Calculated properties

InBr [Cmcm, orthorhombic], 2D sheet, number of layers: 1 by rev-vdW-DF2 -> conduction band minimum below the vacuum level 2.67 eV
ordered Hf0.5Zr0.5Ge0.5Si0.5O4 [I-4, tetragonal] by r²SCAN+rVV10 -> E_f -3.16 eV per atom